Calculations on Sc$_{4}$SiC$_{2}$S (P$\bar{6}$m2, No. 187) with r2SCAN meta-GGA yield a scandium 3d occupation number per atom of 1.7, an occupied Sc 3d band centre relative to E$_{F}$ of -2.34 eV, a silicon 3p occupation number per atom of 3.0, an occupied Si 3p band centre relative to E$_{F}$ of -1.79 eV, a carbon 2p occupation number per atom of 3.5 and an occupied C 2p band centre relative to E$_{F}$ of -1.61 eV. Calculations on La$_{2}$Pt$_{3}$ZnSi$_{4}$ (P$\bar{4}$m2, No. 115) with r2SCAN meta-GGA yield a zinc 3d occupation number per atom of 9.9, an occupied Zn 3d band centre relative to E$_{F}$ of -7.64 eV, a silicon 3p occupation number per atom of 3.0 and an occupied Si 3p band centre relative to E$_{F}$ of -3.69 eV. Calculations on Ba$_{4}$Fe$_{3}$O$_{10}$ (Cmce, No. 64) with r2SCAN+U yield a barium 5p occupation number per atom of 5.9, a mean energy of the filled barium 5p states measured from the valence band edge of -11.26 eV, an iron 3d occupation number per atom of 5.7, a mean energy of the filled iron 3d states measured from the valence band edge of -5.28 eV, an oxygen 2p occupation number per atom of 5.1 and a mean energy of the filled oxygen 2p states measured from the valence band edge of -2.64 eV. With r2SCAN meta-GGA, we obtain for La$_{3}$Ni$_{8}$Zn (R3m, No. 160) a lanthanum 5d occupation number per atom of 2.7, an occupied La 5d band centre relative to E$_{F}$ of -2.87 eV, a lanthanum 4f occupation number per atom of 0.3, an occupied La 4f band centre relative to E$_{F}$ of -1.88 eV, a nickel 3d occupation number per atom of 8.9 and an occupied Ni 3d band centre relative to E$_{F}$ of -1.83 eV. Calculations on LaCoSn$_{3}$ (Cmmm, No. 65) with r2SCAN meta-GGA yield a lanthanum 5d occupation number per atom of 2.2, an occupied La 5d band centre relative to E$_{F}$ of -2.23 eV, a lanthanum 4f occupation number per atom of 0.2, an occupied La 4f band centre relative to E$_{F}$ of -1.54 eV, a cobalt 3d occupation number per atom of 8.0 and an occupied Co 3d band centre relative to E$_{F}$ of -1.61 eV. Calculations on Pd5Bi2Se2 (C2/m) with r2SCAN meta-GGA yield a palladium 4d occupation number per atom of 9.2, an occupied Pd 4d band centre relative to E$_{F}$ of -3.11 eV, a bismuth 6s occupation number per atom of 1.8, an occupied Bi 6s band centre relative to E$_{F}$ of -11.09 eV, a bismuth 6p occupation number per atom of 2.9 and an occupied Bi 6p band centre relative to E$_{F}$ of -3.45 eV. Calculations on ScNiGa (C2/m, No. 12) with r2SCAN meta-GGA yield a gallium 4p occupation number per atom of 2.6 and an occupied Ga 4p band centre relative to E$_{F}$ of -2.94 eV. With r2SCAN meta-GGA, we obtain for YIr$_{4}$B$_{4}$ (P4$_{2}$/n, No. 86) an yttrium 4d occupation number per atom of 1.9, an occupied Y 4d band centre relative to E$_{F}$ of -3.41 eV, an iridium 5d occupation number per atom of 7.8, an occupied Ir 5d band centre relative to E$_{F}$ of -4.11 eV, a boron 2p occupation number per atom of 2.5 and an occupied B 2p band centre relative to E$_{F}$ of -5.45 eV. Calculations on BaSnSb (P$\bar{6}$m2, No. 187) with r2SCAN+rVV10 yield a barium 5p occupation number per atom of 6.0, an occupied Ba 5p band centre relative to E$_{F}$ of -14.18 eV, a tin 5s occupation number per atom of 1.7, an occupied Sn 5s band centre relative to E$_{F}$ of -6.92 eV, a tin 5p occupation number per atom of 2.9 and an occupied Sn 5p band centre relative to E$_{F}$ of -2.61 eV. Calculations on Ca$_{4}$YMg$_{5}$ (P4/mmm, No. 123) with r2SCAN meta-GGA yield an yttrium 4d occupation number per atom of 2.6 and an occupied Y 4d band centre relative to E$_{F}$ of -1.03 eV. Calculations on CsNpNbO$_{6}$ (Imma, No. 74) with r2SCAN+U yield a cesium 5p occupation number per atom of 6.0, a mean energy of the filled cesium 5p states measured from the valence band edge of -6.48 eV, a neptunium 6d occupation number per atom of 1.6, a mean energy of the filled neptunium 6d states measured from the valence band edge of -3.24 eV, a neptunium 5f occupation number per atom of 3.5 and a mean energy of the filled neptunium 5f states measured from the valence band edge of -1.46 eV. With r2SCAN+U, we obtain for PtCr$_{2}$O$_{6}$ (Pnnm, No. 58) a platinum 5d occupation number per atom of 7.5, an occupied Pt 5d band centre relative to E$_{F}$ of -4.40 eV, a chromium 3d occupation number per atom of 3.9, an occupied Cr 3d band centre relative to E$_{F}$ of -3.30 eV, an oxygen 2p occupation number per atom of 4.8 and an occupied O 2p band centre relative to E$_{F}$ of -4.00 eV. With r2SCAN meta-GGA, we obtain for MgCdPdF6 (P-31c) a cadmium 4d occupation number per atom of 10, a mean energy of the filled cadmium 4d states measured from the valence band edge of -6.21 eV, a palladium 4d occupation number per atom of 8.3, a mean energy of the filled palladium 4d states measured from the valence band edge of -1.51 eV, a fluorine 2p occupation number per atom of 5.8 and a mean energy of the filled fluorine 2p states measured from the valence band edge of -3.55 eV. Calculations on In$_{2}$GaF$_{5}$ (C2/c, No. 15) with r2SCAN+rVV10 yield an indium 5s occupation number per atom of 1.6, a mean energy of the filled indium 5s states measured from the valence band edge of -1.76 eV, an indium 5p occupation number per atom of 0.6, a mean energy of the filled indium 5p states measured from the valence band edge of -3.44 eV, a gallium 4s occupation number per atom of 0.4 and a mean energy of the filled gallium 4s states measured from the valence band edge of -8.34 eV. With r2SCAN+rVV10, we obtain for BiSbS$_{3}$ (Pnma, No. 62) a bismuth 6s occupation number per atom of 2.0, a mean energy of the filled bismuth 6s states measured from the valence band edge of -9.97 eV, a bismuth 6p occupation number per atom of 2.2, an antimony 5s occupation number per atom of 1.9, a mean energy of the filled antimony 5s states measured from the valence band edge of -7.96 eV and an antimony 5p occupation number per atom of 2.3. Calculations on CsCd$_{4}$Sb$_{3}$ (P4/mmm, No. 123) with r2SCAN+rVV10 yield a cesium 5p occupation number per atom of 6.0, an occupied Cs 5p band centre relative to E$_{F}$ of -9.50 eV, a cadmium 4d occupation number per atom of 10, an occupied Cd 4d band centre relative to E$_{F}$ of -9.23 eV, an antimony 5s occupation number per atom of 1.8 and an occupied Sb 5s band centre relative to E$_{F}$ of -9.22 eV.